Simulation summary

* TaNbC2 [P4/mmm]: DFT-PBEsol elastic modulus C13 105.9 GPa, elastic modulus C33 804.9 GPa, elastic modulus C44 192.1 GPa